First-principles data

We ran GGA-PBEsol on K4AlTaCl12 in R-3m (+0.8% biaxial strain in the (10-10) plane) and found that its hole effective mass (harmonic mean over directions) is 2.053 m_0, its E_strain is -0.288 meV per atom and its average in-plane stress (tensile positive) is 0.149 GPa.
We ran GGA-PBEsol on GeSi5N8 in R-3m (at 6 GPa) (remark: doubtful) and found that its hole effective mass (harmonic mean over directions) is 1.052 m_0.